Computed values

| formula | symmetry | system | theory | remark | result |
|---|---|---|---|---|---|
| W((CH3)3CN)2(N(CH3)2)2 adsorbed on Si-terminated tetragonal WSi2(112) | - | - | detailed balance with unit sticking on rev-vdW-DF2 | this method missed its lab check on binding energies | common logarithm of the desorption rate coefficient k_des in s⁻¹ at 200 °C -8.7; common logarithm of the desorption rate coefficient k_des in s⁻¹ at 300 °C -3.2; common logarithm of the desorption rate coefficient k_des in s⁻¹ at 400 °C 0.7 |
| a-HfO₂ functionalized with OH at 6.7 groups/nm² | - | C atom (bonded to N and 2 C; one of 2 alike) of intact adsorbed benzotriazole, adsorbate coverage of 0.84 per nm² | PBEsol ΔSCF on r²SCAN+rVV10 geometries | not checked against measurements; one small patch, and a learned potential made the glass | core-level C 1s binding-energy shift (relative to C bonded to N and 2 C in gaseous benzotriazole, a mean over 2 such atoms) -0.93 eV |
| SiO₂ with an underlying Si₃N₄ layer | - | Si atom (bonded to 1 O at 1.61 Å and 3 N at 1.69 to 1.82 Å; bonded to the added O; 2.3 Å into the amorphous Si3N4 from the interface) at interstitial O (charge -2; 2.6 Å into the amorphous Si3N4 from the interface) in a stack | HSE06 | one small model of the interface | ground-state intrinsic atomic orbital (IAO) charge on the silicon atom 1.57 e |
| 4H-SiC | P63mc | Ti on Si's site next to interstitial F, 4H polytype, charge +1, on the Si site with 4 C at 1.88 to 1.89 Å, atom: Ti with 1 F at 1.86 Å, 4 C at 1.99 to 2.11 Å and 3 Si at 2.55 Å, part of the defect | PBEsol ΔSCF on r²SCAN geometries | such values missed their lab check, which had only other elements | ΔE_B(Ti 2p) relative to Ti_Si (q = 0) 0.26 eV |